Calculations on the reaction Mg* + 2 Cl* + 2 HBr(g) → Mg vacancy + MgBr2(g) + 2 HCl(g) at a top Mg atom (originally bonded to 5 Cl) on MgCl2 (10-14) (1.56 nm² cell) with rev-vdW-DF2//r²SCAN+rVV10 (remark: r2SCAN+rVV10 missed its lab check on which materials etch) yield an overall reaction energy per atom removed of 2.91 eV.
With r²SCAN+rVV10, we obtain for In-doped anatase TiO2 with 2 In substituting for Ti and 1 oxygen vacancy per 12 formula units (lowest arrangement found, stress-free) (remark: this method missed its lab check; the rutile cell can't hold a distortion that may lower it; these methods wrongly put other TiO2 phases below rutile) an energy relative to the rutile phase of 22.4 meV per formula unit.
With ωB97M-V/C-PCM//B3LYP-D4, we obtain for the aqueous-phase conversion of H3PO4 and Si(OH)3(OSi(OH)3) to Si(OH)3(OP(O)(OH)2) and Si(OH)4 (undissociated molecules at 1 mol/L in pure water, no explicit solvent) (remark: checked against only a few measurements) a Gibbs energy of reaction at 25 °C of 6.6 kJ/mol.
Calculations on CH2CHCHCH2O adsorbed on Ru(0001) with optB88-vdW//rev-vdW-DF2 (remark: the same calculation in rev-vdW-DF2 missed its lab check) yield a formation energy (against CH4(g), H2O(g) and H2(g)) of 2.64 eV.